At the DD-RSH-CAM, with the vacuum from r2SCAN+rVV10 level, the (001) surface of Li2SeO3 (space group C2/m) shows an electron affinity χ calculated with DD-RSH-CAM of 0.32 eV and an E_vac − E_VBM (DD-RSH-CAM, lowest-energy surface) of 8.01 eV.